* TiW₂O₈ [P3̄m1], in the HfW₂O₈ lattice: HSE06+D3 calculated E_g 3.8 eV
* Mg₃La₂ [C2/m]: r2SCAN calculated E_g 0.0 eV
* NiFBr [P21/m]: r2SCAN+rVV10 calculated E_g 1.7 eV
* SrMg₂H₆ [P4/mmm], P = 16 GPa: HSE06 calculated E_g 3.6 eV
* Na2AgCl3 [I4/mmm]: HSE06 calculated E_g 3.5 eV
* As2Se3 [P-3m1], at 2 GPa: LDA (remark: doubtful: the gap is so narrow that the bands may be crossed or inverted) calculated E_g 0.1 eV [measured: As2Se3 (amorphous) at ambient pressure: optical gap = 1.8 eV (bulk glass)]
* NbPt [Amm2]: PBEsol+SOC calculated E_g 0.0 eV [measured: NbPt (phase not stated): band gap = 0 eV (a metal, no gap)]
* LiHg₂BSe₄ [I4̄], (001)-plane biaxial strain: +3%, cell clamped out of plane: r2SCAN+D3(BJ)-ATM calculated E_g 0.8 eV